Computed values

Q: What does r2SCAN on HSE06 geometries give for C on O's site next to Zn on Al's site in α-Al2O3 [R-3c] (charge -1, spin 1, about C1 symmetry, nucleus: O with 4 Al at 1.84 to 1.97 Å, 2.71 Å from the atom with the most spin) (remark: in a test radical the isotropic part was over 25% off the all-electron value)?
A: The isotropic ¹⁷O hyperfine coupling a is -14.8 MHz and the axial ¹⁷O hyperfine coupling b (A∥ = a + 2b) is -3.39 MHz.

Q: What does r2SCAN on HSE06 geometries give for a Tc-for-Hf substitution in monoclinic hafnium oxide [P21/c] (charge 0, spin 3/2, about C1 symmetry, nucleus: O with 1 Tc at 2.02 Å and 2 Hf at 2.10 to 2.16 Å, 2.02 Å from the atom with the most spin) (remark: in a test radical the isotropic part was over 25% off the all-electron value)?
A: The isotropic ¹⁷O hyperfine coupling a is -2.91 MHz and the axial ¹⁷O hyperfine coupling b (A∥ = a + 2b) is 2.65 MHz.

Q: What does HSE06 give for the Al_{Zr}–Ta_{Zr} complex in monoclinic ZrO2 [No. 14] (charge +1, spin 1/2, about C1 symmetry, nucleus: O with 1 Al at 2.07 Å and 2 Zr at 2.31 to 2.36 Å, with the most spin) (remark: a lower, rearranged state exists)?
A: The isotropic ¹⁷O hyperfine coupling a is -49.9 MHz, the axial ¹⁷O hyperfine coupling b (A∥ = a + 2b) is -129 MHz, the quadrupole coupling eQVzz/h of ¹⁷O is -14.6 MHz, the field-gradient asymmetry η is 0.25, the net spin on the atom (in its Voronoi cell) is 0.889 electrons and the net s spin on the atom (in its PAW sphere) is 0.013 electrons.